DFT results

According to hybrid DFT (HSE06), an adatom of H on free-standing monolayer MoS2 (2H) under 2% biaxial compression (remark: such sites, shapes and spins missed their lab check) has an out-of-plane height of H above the monolayer's outer atomic plane in the 0 charge state of 1.11 Å, a net atomic charge of H from Bader analysis, charge state 0 of 0.03 e, a net magnetic moment from spin at q = -1 of 0.0 Bohr magnetons, a distance from H to the nearest S atom, charge state q = -1 of 1.41 Å, an out-of-plane height of H above the monolayer's outer atomic plane in the -1 charge state of 1.12 Å and a net atomic charge of H from Bader analysis, charge state -1 of -0.05 e.